First-principles data

According to LAK ΔSCF on r2SCAN geometries, an In atom (neighbours O at 2.05, 2.09, 2.12, 2.18 and 2.19 Å; nearest metal In at 3.08 Å; 2.38 Å from the defect) at an O vacancy (charge +2; the missing O was bonded to 2 In, 1 Ga and 1 Zn; nearest metals In at 2.4 Å, In at 2.5 Å, Zn at 2.5 Å, Ga at 2.9 Å and Ga at 3.4 Å) in melt-quenched amorphous InGaZnO₄ (quench rate 3 K/ps) (remark: not checked against measurements; a learned potential made the glass; without the cell's charged background, about 0.2 eV higher per unit of positive charge) has a core-level In 3d binding-energy shift (relative to its element's mean in the defect-free film) of 0.42 eV.